Computed values

LiB2C2 (#164)
functional: r2SCAN+rVV10
ρ: 2.11 g/cc
ΔE vs. competing phases: 264 meV/atom
cohesive energy of the solid: 5.96 eV/atom
density of states at the Fermi level: 0.23 per eV per atom